According to HSE12s+SOC, Nb2CoRh (C2/m) (remark: doubtful: it includes the strain energy of another functional's geometry) has an excess enthalpy over a mechanical mixture of Pmma NbRh and Pmma NbCo of 26.06 meV atom⁻¹.